Calculated properties

At the r²SCAN level, tetragonal Tb₂Mg (I4/mmm) shows a calculated density of 6.46 g cm⁻³ and a density of states at the Fermi level of 0.95 per eV per atom.
At the r²SCAN level, the (100) surface of Si(CN2)2 (Pn-3m) shows a surface energy of 1.1 J/m^2.